Calculated properties

Compound  System  Method  Remark  Solute segregation energy from its most stable site in bulk Ir to the most favourable segregation site (negative for exothermic segregation) [eV]
Si in fcc Ir (at the Σ3 (112)[11̄0] STGB)  1.38 solutes per nm² of boundary  RPBE  the same calculation in r2SCAN missed its lab check  -0.48